First-principles data

Mg-doped Al(111) with 0.25 ML Mg substituted in the surface layer; r2SCAN+rVV10 (remark: the added element's arrangement is assumed); workfunction 3.8 eV
interstitial H near the interface of SiO2 on Si0.5Ge0.5(001) strained to Si, 8.6 Å into the Si0.5Ge0.5 from interface 1, bonded to 1 Ge + 1 Si at charge +1, bonded to 1 Si at charge -1, Fermi level at the VBM of Si0.5Ge0.5, against H2 molecules; HSE06 (remark: one site in one model; not checked against measurements); defect formation energy in charge state -1 1.81 eV
P3̅m1 HfS2 with Br at 1.7×10²¹ cm⁻³ on 5.56% of S sites, regular array of neutral impurities in a bulk layered crystal clamped at its undoped r2SCAN+rVV10 lattice; r2SCAN on r2SCAN+rVV10 geometries (remark: the same calculation in HSE06 missed its lab check); relative change in optical effective mass due to spin-orbit coupling for the undoped host with rigid bands at the same electron density 0.0 %
amorphous In-Zn oxide (In:Zn = 1:2), O atom (bonded to 1 In and 3 Zn; 2.78 Å from the defect) at interstitial H (charge -1; as H on metal; nearest metals In at 1.8 Å, Zn at 1.9 Å, Zn at 2.1 Å, In at 2.9 Å and In at 2.9 Å); HSE06 on r2SCAN geometries (remark: such values missed their lab check; a learned potential made the glass; usually not the lowest form at this charge); oxygen-17 quadrupolar coupling C_Q 4.70 MHz